First-principles data

polar orthorhombic (Pca21) ZrO2 with Ba on 6.25% of the cation sites and compensating vacancies on 3.12% of the O sites (in-plane cell vectors of the polar phase's (111) plane scaled by -2% biaxial strain, own orientation of lowest energy, one special quasi-random Zr30Ba2O62 cell) was studied in r2SCAN+rVV10, where its average Bader charge of Ba equals 1.53 e, its average Bader charge of Zr equals 2.67 e and its average Bader charge of O equals -1.34 e.